{"formula": "monoclinic ordered Hf₀.₅Zr₀.₅O₂", "sg": "Pc", "case": "Al_Hf-V_O complex, polar orthorhombic phase, Hf and Zr in alternate (001) planes, charge +1, on the O site with 2 Hf at 2.04 to 2.13 Å and 1 Zr at 2.17 Å", "xc": "DFT-r2SCAN", "Bader atomic charge at a single O site (distance to defect centre: 3.7 Å) [e]": -1.33, "Bader atomic charge at a single Zr site (distance to defect centre: 3.9 Å) [e]": 2.67, "Bader atomic charge at a single O site (distance to defect centre: 5.0 Å) [e]": -1.33, "Bader atomic charge at a single O site (distance to defect centre: 5.1 Å) [e]": -1.32, "Bader atomic charge at a single Zr site (distance to defect centre: 5.6 Å) [e]": 2.67}
{"formula": "gaseous Ni(PH3)", "case": "name: (phosphine)nickel", "xc": "ωB97M-V//ωB97X-D3(BJ)", "Ni 3d weight in the hole orbital created by vertical ionization [%]": 98, "RMS radius of the vertically ionized orbital [Å]": 0.8}
{"formula": "bare Ru(0001) versus amorphous HfO2 with 6.7 OH per nm²", "case": "initial uptake of bis(ethylcyclopentadienyl)ruthenium after the inhibitor 3-hexyne (100 Pa; a full layer wherever it stays), precursor at 10 Pa", "xc": "transition-state theory on optB88-vdW//r2SCAN+rVV10 (no better than guessing on published processes)", "remark": "r2SCAN+rVV10 missed its lab check on sticking probabilities; first steps on ideal surfaces, not a film's selectivity; one patch of a glass that a learned potential made; the limits are for a further step that takes 1 s or no time; this approach missed its lab check on selectivity; uptake on Ru(0001) is rough", "lower bound on the uptake rate on Ru(0001) relative to that on HfO₂ at 150 °C, as log10": -17.2, "lower bound on the uptake rate on Ru(0001) relative to that on HfO₂ at 250 °C, as log10": -15.0, "upper end of the range of log10(rate on Ru(0001) / rate on HfO₂) for uptake at 150 °C": -4.3, "upper end of the range of log10(rate on Ru(0001) / rate on HfO₂) for uptake at 250 °C": -4.3}
{"formula": "a-In–Ga–Zn–O with cation ratio In:Ga:Zn = 2:1:1", "case": "Zn atom (bonded to 4 O; 3.88 Å from the defect) at interstitial H (charge -1; as H on metal; nearest metals Zn at 1.6 Å, Ga at 1.8 Å, In at 3.0 Å, In at 3.2 Å and Zn at 3.3 Å)", "xc": "HSE06 on r2SCAN geometries", "remark": "such values missed their lab check; a learned potential made the glass; usually not the lowest form at this charge", "zinc-67 quadrupolar coupling C_Q [MHz]": -15.8}
{"formula": "the gas-phase reaction SiBr(OMe)3 → SiBr(OMe)2 + OMe", "xc": "PBE0-D3(BJ)", "Si-L bond length in the reactant (L = leaving ligand, bound through O) [Å]": 1.613, "cumulative Wiberg-Mayer bond order of the leaving ligand to the remaining fragment": 0.79, "compliance-based force constant of the bond that breaks [N/m]": 516, "QTAIM charge of the leaving ligand in the reactant [e]": -0.81, "electronic dissociation energy to frozen fragments [kJ/mol]": 499}
{"formula": "gas-phase reaction SnMe3(NHEt) → SnHMe3 + HN=CHMe", "xc": "ωB97M(2)//PBE0-D3(BJ)", "remark": "not checked against measurements", "enthalpy of activation, ΔH‡, at T = 298 K for one step [kJ/mol]": 245.6}
{"formula": "TaClBr₃⁺ + Cl + 2e⁻ channel in electron ionization of gaseous TaCl₂Br₃", "xc": "B2GP-PLYP-D3(BJ)//ωB97X-D3(BJ)", "remark": "not checked against measurements", "minimum energy thermochemically required for the reaction at 0 K [eV]": 10.45}
{"formula": "amorphous InGaZnO₄ cooled from the melt at 270 K/ps", "case": "O atom (bonded to 2 In and 1 Ga at 1.92 to 2.13 Å), defect-free, quenched sample 7", "xc": "r2SCAN with semicore states", "remark": "such values missed their lab check; a learned potential made the glass", "¹⁷O quadrupole coupling constant (C_Q) [MHz]": 5.67}
{"formula": "substitutional Al on W sites at the (114)[11̄0] symmetric tilt grain boundary of C11b-WSi₂", "case": "substituting on the most compressed W site, one solute atom per 0.82 nm²", "xc": "DFT-r2SCAN", "remark": "not checked against measurements", "impurity segregation energy with respect to a substitutional lattice site in bulk WSi₂ (negative if bound) [eV]": -0.63}
{"formula": "N-for-O substitution in amorphous In-Ga oxide with 2 In to every 1 Ga", "case": "at an O site originally bonded to Ga at 1.92 Å, Ga at 1.93 Å, In at 2.12 Å, In at 2.17 Å, Fermi level at the conduction band minimum, against ½N2 and ½O2", "xc": "DFT-r2SCAN", "remark": "a learned potential made the glass; not checked against measurements, and a related check on crystals missed; one site in one model", "E_form, charge state +1 [eV]": 5.92, "E_form, charge state -1 [eV]": 4.19}
{"formula": "wurtzite AlN", "sg": "P6₃mc", "case": "point defect B_N, charge -2, no free-carrier scattering, averaged over directions", "xc": "r2SCAN + T-matrix and Boltzmann transport", "remark": "this method missed its lab check on dopants that give free carriers; the defect's scattering is probably a little low; the change in the bonds probably reaches beyond the atoms calculated", "defect concentration n_d that lowers κ_L by 10% at room temperature [per cm³]": 8.6e+18, "defect concentration n_d that lowers κ_L by 50% at room temperature [per cm³]": 1.3e+20}
{"formula": "a-In–Ga–Zn–O with cation ratio In:Ga:Zn = 1:4:1", "case": "O atom (neighbours Ga at 1.83 Å (which has 4 O), Ga at 1.89 Å (5 O), Zn at 2.16 Å (4 O); 2.3 Å from the defect) at an O vacancy holding two H (charge 0; as two H on metals; the missing O was bonded to 3 Ga; nearest metals Ga at 1.8 Å, Ga at 2.0 Å, Ga at 2.4 Å, Ga at 2.8 Å and Zn at 3.2 Å)", "xc": "r2SCAN ΔSCF", "remark": "not checked against measurements; a learned potential made the glass", "ΔBE(O 1s) relative to the O mean in the defect-free film [eV]": -0.39}
{"formula": "dissociative electron attachment to gas-phase NbFCl₂ yielding Cl⁻ and NbFCl", "xc": "PBE0-D3(BJ)//ωB97X-D3(BJ)", "remark": "not checked against measurements", "minimum energy thermochemically required for the reaction at 0 K [eV]": 0.87}
{"formula": "dissociative electron ionisation of an isolated TaI molecule into Ta⁺, neutral I and 2 outgoing electrons", "xc": "ωB97M-V//ωB97X-D3(BJ)", "remark": "not checked against measurements; includes a large, rough spin-orbit shift; a ground state's spin is unsure; an atom's spin-orbit lowering may be too small", "minimum energy thermochemically required for the reaction at 0 K [eV]": 9.89}
{"formula": "reaction Al(C2H5)3* + TiCpCl3* → Al(C2H5)3Cl* + TiCpCl2* on Al-terminated Al3Ti(110)", "xc": "harmonic transition-state theory on r2SCAN+rVV10//rev-vdW-DF2", "remark": "the same calculation in rev-vdW-DF2 missed its lab check on barriers; may include the slab's own magnetism; no saddle was found on the path; a reactant or product has no intact minimum", "log10 of the reverse rate coefficient in s⁻¹ per surface site at 300 °C, for unit coverages of the reacting species": 2.5}
{"formula": "bare Si(100), with buckled dimers (p(2×2))", "case": "band of the Si-N stretch of N bonded to two C and Si (mixed with the motion of the slab's own bonds; one mode per cell) at the reacting site after the step Hf(NEtMe)4 → Hf(NEtMe)3* + NEtMe*, 1.2 nm² cell", "xc": "r2SCAN+rVV10", "remark": "the product may have lower forms", "average length of the stretching bonds [Å]": 1.742, "longitudinal interatomic force constant (Cartesian IFC) of the bond [eV/Å²]": 18.8, "assigned motion's contribution to the vibrational band [%]": 40}
{"formula": "one Pb atom on free-standing graphene with a divacancy rebuilt as three pentagons and three heptagons", "xc": "r2SCAN+rVV10", "remark": "this method missed its lab check", "E_bind at the most favourable binding site, free-atom reference, positive when bound [eV]": 2.19, "relative energy of the permeation transition state (reference: isolated atom) [eV]": 6.37, "formation energy at the most stable site, referenced to bulk Pb [eV]": 0.92, "relative energy of the pass-through transition state (zero: Pb atom in its bulk) [eV]": 9.47, "energy at the most stable site relative to an adatom on the pristine sheet [eV]": -1.71, "energy difference between the penetration transition state and an adatom on the pristine sheet, positive if the transition state is higher [eV]": 6.84}
{"formula": "hydroxylated monoclinic HfO2(-111), with 2.3 terminal OH and 2.3 bridging OH per nm²", "case": "reaction O-H* + HfCp2Cl2 → O-Hf(C5H5)2Cl* + HCl (first ligand exchange), 1.31 nm² cell", "xc": "rev-vdW-DF2//r2SCAN+rVV10", "remark": "not checked against measurements; the reference surface relaxed to a lower form; the surface rearranged as it relaxed", "E_rxn (separated products vs. separated reactants) [eV]": -0.44, "energy of reaction from isolated reactants to isolated products, at the best site identified [eV]": -0.56}
{"formula": "gaseous dimethylamine (HNMe2)", "case": "N atom (bonded to H and 2 C), isolated molecule", "xc": "HSE06 ΔSCF on r2SCAN+rVV10 geometries", "N 1s photoelectron peak position on a vacuum-referenced binding-energy scale calibrated with one experimental line [eV]": 404.88, "N 1s core-level shift with respect to N bound to 3 H atoms in gaseous NH₃ [eV]": -0.64}
{"formula": "α-Al₂O₃", "case": "point defect Hᵢ, charge +1, atom: O with 1 H at 1.00 Å and 4 Al at 1.93 to 2.19 Å, 1.0 Å from the defect", "xc": "r2SCAN ΔSCF", "remark": "such values missed their lab check; r2SCAN's shift here is over 25% off that measured for like bonds", "ΔBE(O 1s) vs. defect-free bulk [eV]": 2.53, "initial-state component of the oxygen 1s XPS chemical shift, referenced to the defect-free host [eV]": 2.40, "screening contribution to the O 1s binding-energy shift with respect to the pristine crystal [eV]": 0.13}
{"formula": "amorphous WO3 with 4.1 OH per nm² (a model of tungsten's native oxide)", "case": "bis(ethylcyclopentadienyl)ruthenium adsorbed on a full inhibitor layer of bis(dimethylamino)dimethylsilane (bound by SiMe2(NMe2)2 + 2 H* → SiC4H13N* + C2H7N; 2.0 per nm²), 1.46 nm² cell", "xc": "ωB97M-V//r2SCAN+rVV10", "remark": "not checked against measurements; one patch of a glass that a learned potential made", "E_ads of the molecule (negative = bound) [eV]": -0.96}
{"formula": "antipolar Pbca-ZrO₂ with 6.25% of the host cations replaced by boron and 1.56% of the oxygen sites left vacant to compensate", "case": "stress-free, one quasi-random Zr30B2O63 cell", "xc": "HSE06 on r2SCAN+rVV10 geometries", "remark": "not checked against measurements", "highest occupied state relative to that of the ferroelectric Pca2_1 phase (anion alignment) [eV]": 0.02, "CBM relative to the polar Pca21 phase's CBM, anion-aligned [eV]": -0.13}
{"formula": "orthorhombic Ni1 Si1", "sg": "Pnma", "case": "point defect Clᵢ, Cl takes a site of Si and pushes that atom out, under 1 bar each of HCl and H2, if no compound forms", "xc": "RPBE on rescaled r2SCAN geometries", "remark": "not checked against measurements; the small cell strains the interstitial, raising its energy", "log₁₀ c_eq (dissolved Cl atoms per host atom, T = 100 °C)": -79.2, "log₁₀ c_eq (dissolved Cl atoms per host atom, T = 400 °C)": -46.1, "log₁₀ c_eq (dissolved Cl atoms per host atom, T = 800 °C)": -30.6}
{"formula": "gas-phase reaction RhCp(CO)(NCMe) → RhCp(NCMe) + CO", "case": "NCMe: acetonitrile", "xc": "r2SCAN-D4//PBE0-D3(BJ)", "remark": "not checked against measurements", "bond-breaking enthalpy at 298 K [kJ/mol]": 239.9}
{"formula": "the gas-phase ion-pair formation e⁻ + HfClBr2 → HfBr2⁺ + Cl⁻ + e⁻", "xc": "CCSD(T)//ωB97X-D3(BJ)", "remark": "not checked against measurements", "minimum energy thermochemically required for the reaction at 0 K [eV]": 9.08}
{"formula": "gas-phase dissociation SnCl2(NMe2)⁻ → SnCl(NMe2)⁻ + Cl", "xc": "ωB97M-V//ωB97X-D3(BJ)", "remark": "not checked against measurements", "energy of dissociation at 0 K [eV]": 4.47}
{"formula": "MgAg2Cd", "sg": "Fm-3m", "xc": "RPBE + Boltzmann transport with electron-phonon scattering", "remark": "the same calculation in r2SCAN missed its lab check on Hall coefficients for a constant mean free path", "weak-field ordinary Hall coefficient at 295 K [×10⁻¹⁰ m³/C]": 0.278, "Hall mobility limited by electron-phonon scattering at T = 295 K [cm²/Vs]": 5.2}
{"formula": "cubic Al1 Li2 Rh1", "sg": "F4̄3m", "xc": "DFT-PBEsol", "remark": "not checked against measurements", "electron-phonon coupling strength λ": 0.273, "transport e-ph coupling strength λ_tr": 0.287, "logarithmic average phonon frequency ω_log [meV]": 19.8}
{"formula": "SiH₄/GaAs(100)-(2×2), As dimers with one H apiece", "case": "coverage 0.78 per nm², intact", "xc": "r2SCAN+rVV10", "adsorbate charge state from Bader charge analysis (net charge, electron gain negative) [e]": -0.02, "vacuum level shift upon adsorption [eV]": -0.04}
{"formula": "antipolar orthorhombic (Pbca) Hf0.5Zr0.5O2 with Ga on 6.25% of the cation sites and compensating vacancies on 1.56% of the O sites", "case": "clamped to the polar phase's (111) plane at +1% biaxial strain, in its own lowest orientation, one quasi-random Hf15Zr15Ga2O63 cell", "xc": "r2SCAN+rVV10", "remark": "not checked against measurements", "energy difference from the polar Pca2_1 film, E − E_film(Pca2_1) [meV per formula unit]": -1.6}
{"formula": "cubic Rh", "sg": "Fm3̄m", "case": "[011]-oriented step edge on the (100) face, unreconstructed, one layer high, from the vicinal (3 -1 1) surface with terraces 4.0 Å wide, for the Rh atom with 7 neighbours within 3.20 Å", "xc": "DFT-PBEsol", "displacement u_⊥ from the bulk lattice site (normal to the vicinal plane, positive outwards) [Å]": -0.14, "average bond length change relative to bulk [%]": -2.2, "occupied d-band center relative to the Fermi level [eV]": -2.36}
{"formula": "a-In–Ga–Zn–O with cation ratio In:Ga:Zn = 1:2:1", "case": "In atom (bonded to 5 O; 3.73 Å from the defect) at an O vacancy holding two H (charge 0; as two H on metals; the missing O was bonded to 1 Ga and 3 Zn; nearest metals Zn at 1.7 Å, Zn at 1.9 Å, Zn at 1.9 Å, Ga at 2.4 Å and In at 3.5 Å)", "xc": "DFT-r2SCAN", "remark": "not checked against measurements; a learned potential made the glass; includes a lasting rearrangement of the glass; with the core hole its sign may differ", "ΔE_B(In 1s, initial state) with respect to the pristine-film In average [eV]": 0.00, "change in the atom's initial-state In 1s binding energy on introducing the defect [eV]": 0.20}